Computed values

HSE06+D3(BJ) run on Te4AsP3S2 (Cm) (remark: doubtful) finished: enthalpy of mixing ΔH_mix from the R-3m end members Te2As2S and Te2P2S = -7.530 meV/atom